HSE06 gives PtSe [P4₂/m] a calculated bandgap of 0.96 eV.
r2SCAN predicts that La2Rh3PtIn2 [P3m1] has a ⟨q_Bader⟩(La) of 1.51 e, a ⟨q_Bader⟩(Rh) of -0.86 e, a ⟨q_Bader⟩(Pt) of -1.19 e and a ⟨q_Bader⟩(In) of 0.37 e.
r2SCAN+U+rVV10 shifted to the HSE06 gap predicts that MgMnBr₆ [P-31m] has a n_⊥c (λ = 589 nm) of 1.58 and a refractive index n_c at 589 nm of 2.29.
r2SCAN predicts that HfIn3 [I4/mmm] has a Hf 5d partial density of states at the Fermi level per eV per Hf atom of 0.71, an In 5s partial density of states at the Fermi level per eV per In atom of 0.018 and an In 5p partial density of states at the Fermi level per eV per In atom of 0.13.
r2SCAN+rVV10 gives C₃₂H₂₈Cl₂CuN₄O₂ [P-1] a first-neighbor distance r(H–C) of 1.08 Å, a first-neighbor distance r(C–O) of 1.22 Å, a first-neighbor distance r(N–C) of 1.28 Å, a nearest-neighbour C–C distance of 1.38 Å, a first-neighbor distance r(N–Cu) of 2.01 Å and a first-neighbor distance r(Cu–Cl) of 2.29 Å.
r2SCAN gives LaZnGeF [P4/nmm] a 400–700 nm absorption cross section per volume of a sphere in water in the small-particle limit of 9.2 μm²/μm³ and a 700–1350 nm absorption cross section per volume of a sphere in water in the small-particle limit of 2.1 μm²/μm³.
r2SCAN+rVV10 predicts that CaMnIn₄Se₈ [R3m] has a magnitude of the Mn quadrupole coupling constant of 0.629 MHz and a highest NQR transition frequency for Mn of 0.186 MHz.
r2SCAN predicts that Ca₅Mg₄Rh₄ [I4/m] has a Rh 4d PDOS per atom integrated over occupied states of 9.1 and a centre of gravity of the occupied Rh 4d states with respect to the Fermi energy of -1.70 eV.
r2SCAN predicts that Mg₃NiPt₂In₃ [P-62m] has a mean atomic volume of 17.9 Å^3/atom.
r2SCAN gives Pd₆SnTeS [I4mm] a density of states at the Fermi level of 0.51 per eV per atom.
r2SCAN predicts that TiV₄Mo [P2₁/m] has a magnitude of the Mo quadrupole coupling constant of 1.07 MHz and a highest NQR transition frequency for Mo of 0.299 MHz.
r2SCAN gives TaFe₂Pt [I-4m2] a ρλ figure of merit along the worst transport axis of 12.1 ×10⁻¹⁶ Ω m² and a spin polarisation of the current of 1 %.
r2SCAN gives Mg₃Cu₂Zn₂P₄ [P-3m1] an elastic constant C11 of 181 GPa, an elastic constant C12 of 87.9 GPa, an elastic constant C13 of 38.1 GPa, an elastic constant C33 of 125 GPa, an elastic constant C44 of 19.8 GPa and an elastic constant C14 of 1.0 GPa.
r2SCAN gives Tb3Co4Sn13 [Pm-3n] an average QTAIM atomic volume of Tb of 18.1 Å³, an average QTAIM atomic volume of Co of 15.2 Å³ and an average QTAIM atomic volume of Sn of 24.0 Å³.
r2SCAN+U predicts that CoRh₂TiO₆ [R3] has a conduction-band effective mass of 2.50 m₀.
r2SCAN+U predicts that CaLaAgFeO6 [P1] has a K/μ of 2.66, a compressional wave velocity of 5.64 km/s, a transverse sound velocity of 2.82 km/s, a v_m of 3.17 km/s, a T_Debye of 407 K and a κ_min of 1.2 W/(m·K).
r2SCAN predicts that KBa3RhO6 [R-3c] has a mean atomic volume of 16.8 Å^3/atom.
r2SCAN+rVV10 gives Y₇SbAs₅ [Cmcm] an average QTAIM atomic volume of Y of 17.5 Å³, an average QTAIM atomic volume of Sb of 46.0 Å³ and an average QTAIM atomic volume of As of 33.7 Å³.
r2SCAN+rVV10 predicts that Ba₂AgInTe₅ [Cmc2₁] has a mean atomic volume of 37.1 Å^3/atom.
r2SCAN+rVV10 predicts that Cs2TmNpSe4 [P2/m] has a site-projected moment m(Np), neglecting 4f moments of 3.73 μ_B.
r2SCAN+rVV10 gives TlPbBiS₃ [P2₁/m] a Bi 6s PDOS per atom integrated over occupied states of 2.0, a barycentre of the filled part of the Bi 6s band referenced to the valence band edge E_v of -10.31 eV, a Bi 6p PDOS per atom integrated over occupied states of 2.1, a S 3p PDOS per atom integrated over occupied states of 4.7 and a barycentre of the filled part of the S 3p band referenced to the valence band edge E_v of -2.61 eV.
r2SCAN predicts that HfZr₅N₃ [Cmmm] has a Hf 5d partial density of states at the Fermi level per eV per Hf atom of 0.48, a Zr 4d partial density of states at the Fermi level per eV per Zr atom of 0.55 and a N 2p partial density of states at the Fermi level per eV per N atom of 0.085.
r2SCAN gives CsSbClF₃ [I-42m] a conduction-band effective mass of 1.40 m₀.
r2SCAN predicts that BaSc₂F₈ [C2/m] has a pressure derivative of the band gap of 27.2 meV/GPa, a calculated band-gap deformation potential dE_g/d ln V of -2.93 eV, a calculated slope of the minimum direct gap vs. ln(V/V_0) of -2.93 eV and a hydrostatic bulk modulus of 108 GPa.